Computed values

Compound  Symmetry  System  Theory  Result
chalcopyrite InGaP2  I-42d  (001)-plane biaxial strain: -3%  GFN1-xTB (tight binding)  cell volume per atom 23.4 Å^3/atom
Hf5Mn2Bi  I4/mcm  -  DFT-PBE  largest atomic spin magnetic moment 0.880 μ_B